Calculated properties

formula	symmetry	functional	result
Sn2NiSr	No. 166	r²SCAN	Ni–Sn nearest-neighbor distance 2.64 Å; Sr–Sn nearest-neighbor distance 3.35 Å
Y6CoS5	C2/m	r²SCAN	Y–Co nearest-neighbor distance 2.64 Å; Y–S nearest-neighbor distance 2.79 Å
AlMo4Ti	No. 12	r²SCAN	shortest Mo–Mo distance 2.61 Å; Ti–Mo nearest-neighbor distance 2.72 Å; Mo–Al nearest-neighbor distance 2.75 Å
Sr2Si2Se5	No. 14	r2SCAN+rVV10	Si–Se nearest-neighbor distance 2.25 Å; Sr–Se nearest-neighbor distance 3.07 Å
AgBr2Cl6	No. 15	r2SCAN+rVV10	shortest Cl–Cl distance 2.06 Å; Br–Cl nearest-neighbor distance 2.38 Å; Ag–Cl nearest-neighbor distance 2.46 Å
Ba2CuP2	C2/m	r2SCAN+rVV10	shortest P–P distance 2.30 Å; Cu–P nearest-neighbor distance 2.34 Å; Ba–P nearest-neighbor distance 3.20 Å; shortest Ba–Ba distance 3.31 Å
ThCaBr6	No. 51	r2SCAN+rVV10	Ca–Br nearest-neighbor distance 2.92 Å; Th–Br nearest-neighbor distance 2.94 Å
Rh4Zr3Y	No. 166	r²SCAN	Zr–Rh nearest-neighbor distance 2.62 Å; Y–Rh nearest-neighbor distance 3.06 Å
Ga5In6	No. 12	r²SCAN	shortest Ga–Ga distance 2.67 Å; In–Ga nearest-neighbor distance 2.83 Å
C11H19Cl2FeN2PS	No. 2	r2SCAN+rVV10	N–H nearest-neighbor distance 1.03 Å; H–C nearest-neighbor distance 1.08 Å; N–C nearest-neighbor distance 1.34 Å; N–P nearest-neighbor distance 1.68 Å; P–S nearest-neighbor distance 2.00 Å; N–Fe nearest-neighbor distance 2.10 Å
Pt4Pd3Zr2	No. 12	r²SCAN	shortest Pt–Pt distance 2.78 Å; Zr–Pd nearest-neighbor distance 2.78 Å; Pd–Pt nearest-neighbor distance 2.80 Å; Zr–Pt nearest-neighbor distance 2.80 Å
Ca2Pd6BSb	R-3m	r²SCAN	Pd–B nearest-neighbor distance 2.06 Å; Pd–Sb nearest-neighbor distance 2.64 Å; Ca–Pd nearest-neighbor distance 3.04 Å